First-principles data

With DFT-PBEsol, we obtain for the band of the O-H stretch of weakly hydrogen-bonded OH bonded to Si (the highest in wavenumber of 3 such; 2 modes per cell) at the reacting site after the step Zr-O-H* + HfCl4 → Zr-O-HfCl3* + HCl (earlier: ZrCl4 binds at O-H and loses Cl as HCl, then H2O replaces the grafted group's Cl with OH, releasing HCl (three times)) on α-cristobalite SiO2(101) with 4.9 single silanols per nm² (1.6 nm² cell) (remark: not checked against measurements; the product may have lower forms) an integrated IR absorption intensity per cell, polarised along the surface normal of 20 km/mol.

Calculations on the band of the antisymmetric Si-C stretch of C bonded to four Si (mixed with the rock of SiH3 bonded to C; the lower in wavenumber of 2 such; 2 modes per cell) at the reacting site after the step Si2H6(g) → SiH3* + SiH3* (at the two atoms of one dimer (bare Si and bare C)) on otherwise H-covered Si(001)-2×1 (2.4 nm² cell) with DFT-PBEsol (remark: not checked against measurements; the product may have lower forms; less sure, as it couples to atoms that were held; rough, from few k-points) yield an absolute IR intensity A per cell (E ∥ surface, both directions summed) of 310 km/mol.